Calculated properties

We ran r²SCAN on NdPt4In (F-43m) and found that its modulus of elasticity in shear is 53 GPa and its Young's modulus is 145 GPa.